fluorinated monoclinic HfO2(-111) surface (18.3 F/nm²), surface Hf atom (bonded to 4 F and 4 O; 2.3 Å below the adsorbate-free surface's top heavy atom) beside intact adsorbed MeOH, surface concentration Γ = 0.76 nm⁻²
functional: r²SCAN+rVV10
remark: the surface is metastable, as it has a lower form; a bond of the surface opens
length of the shortest hafnium–fluorine bond: 1.94 angstrom
longest Hf-F bond distance: 2.22 angstrom
length of the shortest hafnium–oxygen bond: 2.08 angstrom
longest Hf-O bond distance: 2.35 angstrom